Calculated properties

crystal	case	theory	remark	shortest bond length Ru-Ru [Å]	longest bond length Ru-Ru [Å]	bond length Ru-Cl (to the adsorbate) [Å]	bond length Ru-Al (to the adsorbate) [Å]
adsorbate-free Ru (0001) facet	surface Ru atom (bonded to 9 Ru, and to Cl and Al of the adsorbate; level with the adsorbate-free surface's top heavy atom) beside reacted AlMeCl2 (split into CH3AlCl (on Ru) and Cl (on Ru)), adsorption density 0.99 nm⁻²	r2SCAN+rVV10	other products may be lower	2.59	2.76	2.47	2.88